Calculated properties

Formula; Symmetry; System; Functional; Result
LaIr2Zn2B; #123; -; LAK; volume 17.0 Å³/atom
Mn2Ni3Cu; P4/mmm; on the lattice of Mn2Pd3Cu; PBEsol; net magnetic moment 0.00 μB/atom
NbZr2Zn3; P4/mmm; -; r2SCAN; "density 7.440 g/cm³; mean distance to the nearest neighbour 2.811 Å; lattice constant a 3.416 Å; lattice constant c 9.019 Å; mean distance from the Nb site to its 8 nearest neighbours 2.774 Å"
AsInO3; #33; -; PBEsol; static dielectric constant 14.3
VFeCoGe; #216; keeping the VFeCoSi lattice; PBEsol; lowest optical phonon at the zone centre (negative if imaginary) 230.6 cm⁻¹
Cd2HgZnS4; R3m; +1% uniaxial strain along [1-100]; vdW-DF-C09; "energy relative to the unstrained cell 0.305 meV/atom; uniaxial stress, positive in tension 0.415 GPa"
Mg2CdZnTe4; #115; under 6 GPa; HSE06; theoretical smallest direct gap 2.813 eV
Cd4S2SeTe; #82; -; PET-MAD-S 1.6 (machine-learned potential); bulk modulus 50 GPa